First-principles data

GeSi10Sn5 [P2], (100) in-plane biaxial strain of +1% by HSE06 => theoretical band gap 0.4 eV
HfZr3N4 [C2/m] by PET-MAD-S 1.6 (machine-learned potential) => volume 12 Å³ per atom
HfS2Se2Zr [C2], ordering with C2 symmetry, 50% of pairs unlike by PBE => theoretical band gap 1.8 eV
O6Si2Ti [C2], (001) in-plane biaxial strain of +0.8% by PET-MAD-S 1.6+D3(BJ) (machine-learned potential) => volume 14 Å³ per atom